Computed values

A Zn atom (with a share of the trapped electrons; neighbours O at 1.96, 2.21 and 2.31 Å; nearest metal Zn at 2.53 Å; 1.57 Å from the defect) at an O vacancy holding one H (charge -1; as H on metal; the missing O was bonded to 2 Ga and 2 Zn; nearest metals Zn at 1.3 Å, Zn at 1.6 Å, Ga at 2.3 Å, In at 2.8 Å and Ga at 3.2 Å) in amorphous InGaZnO4 (cooled at 3 K/ps) was studied in LAK ΔSCF on r²SCAN geometries (remark: not checked against measurements; a learned potential made the glass; it may ionize in a larger cell; metals trap two of the electrons, and in HSE06 such forms are almost never as stable as charge +1; without the cell's charged background, about 0.2 eV higher per unit of positive charge), where its Zn 2p core-level shift (CLS) from the mean Zn binding energy in the pristine film equals -0.23 eV.
A Zn atom (with a share of the trapped electrons; neighbours O at 1.88 and 2.03 Å; H at 1.76 Å; nearest metal In at 2.68 Å; 1.47 Å from the defect) at an O vacancy holding one H (charge -1; as H on metal; the missing O was bonded to 2 In and 2 Zn; nearest metals Zn at 1.5 Å, In at 2.1 Å, In at 2.2 Å, Zn at 2.4 Å and In at 3.4 Å) in amorphous In-Ga-Zn oxide (In:Ga:Zn = 2:1:1) was studied in r²SCAN ΔSCF (remark: not checked against measurements; a learned potential made the glass; it may ionize in a larger cell; metals trap two of the electrons, and in HSE06 such forms are almost never as stable as charge +1; without the cell's charged background, about 0.2 eV higher per unit of positive charge), where its Zn 2p core-level shift (CLS) from the mean Zn binding energy in the pristine film equals 0.26 eV.